Calculated properties

reaction Hacac* → acac* + H* on Al-terminated Ni2Al3(10-11), Hacac: acetylacetone (enol), acac: acetylacetonate / rev-vdW-DF2 / O-H distance in the transition state (breaking bond) 1.29 Å / magnitude of the transition state's imaginary frequency (rigid slab) 1208 cm-1 / net Bader charge on the adsorbate in the transition state -2.58 e / zero-point correction to the forward barrier -0.20 eV
O vacancy in amorphous Ga–Zn–O with a cation ratio Ga:Zn of 5:1, number of atoms: 174, sample index: 4 / DD-PBE0 (remark: a learned potential made the glass; not checked against measurements; corrected for the glass's own relaxation) / long-range migration barrier from the deepest site (charge +2) 1.71 eV
ruthenium (P6_3/mmc), pair of Mn atoms, each substituting for Ru,, 96-site supercell, r = 3.78 Å, lattice-site spacing 3.79 Å, 4 shared neighbours of the host, ↑↑ moments / DFT-r2SCAN (remark: not checked against measurements; the functionals find different magnetic states; this functional magnetizes the host in some of these cells, perhaps spuriously) / energy of another magnetic state above this one (with antiparallel moments) 0.072 eV
the gas-phase dissociative electron attachment e⁻ + VF5 → VF4 + F⁻ / CCSD(T)//ωB97X-D3(BJ) (remark: not checked against measurements; some of this molecule's thresholds have a large triples correction; a structure keeps a stray imaginary mode) / thermochemical threshold energy at 0 K -0.64 eV
vitreous Nb2O5, reaction Nb-O + H2S → Nb-SH + H-O of one molecule with one Nb-O bond, transition state for attack on a representative 1.94 Å Nb–O bond, attacked Nb coordinated by 7 O, leaving O by 2 Nb at 166° to that bond / r2SCAN+rVV10 (remark: a learned potential made the glass; other bonds change too; the attacked bond doesn't fully break) / imaginary wavenumber with the rest of the glass held still 394 cm-1 / distance from the attacked Nb to the leaving O 2.10 Å / distance from the attacked Nb to the molecule's S 2.87 Å / distance from the molecule's S to the transferred H 1.51 Å / distance from the leaving O to the transferred H 1.31 Å
monoclinic hafnium oxide (P2_1/c), Ta-N pair (Ta_Hf–N_i), charge +1, spin 1/2, about C1 symmetry, nucleus: Ta with 7 O at 2.00 to 2.27 Å and 1 N at 2.10 Å, part of the defect, 2.1 Å from the atom with the most spin / DD-PBE0 on HSE06 geometries (remark: transition-metal guests' couplings missed their lab check; this charge is never the stable one; the PAW potential made test molecules' isotropic parts too large; the isotropic part lacks core polarization) / isotropic ¹⁸¹Ta hyperfine coupling a -31.3 MHz
a-GaZnO (Ga:Zn = 1:1), Zn atom (bonded to 4 O; 3.51 Å from the defect) at an O vacancy (charge 0; the missing O was bonded to 2 Ga and 1 Zn; nearest metals Ga at 1.2 Å, Ga at 1.7 Å, Zn at 2.7 Å, Ga at 3.1 Å and Zn at 3.3 Å) / DFT-r2SCAN (remark: not checked against measurements; a learned potential made the glass; with the core hole its sign may differ) / initial-state Zn 1s binding-energy shift (relative to its element's mean in the defect-free film) 0.06 eV / initial-state Zn 1s binding-energy shift (relative to the same atom without the defect) 0.05 eV
gas-phase reaction LaCp2(OH) → LaCp2 + OH / a collision-limit estimate on PBE0-D3(BJ) (remark: not checked against measurements) / log10 of an upper bound on the high-pressure rate constant in s⁻¹ (200 °C) -37.6 / log10 of an upper bound on the high-pressure rate constant in s⁻¹ (300 °C) -28.0 / log10 of an upper bound on the high-pressure rate constant in s⁻¹ (400 °C) -21.2